Computed values

formula & symmetry & system & method & calculated band gap [eV] & experimental value \\
\hline
CdSe & Fm-3m & +1.8% shear strain between [110] and [001] & AM05 & 0.00 & unstrained CdSe (phase not stated): band gap 1.7 eV (bulk macrocrystals) \\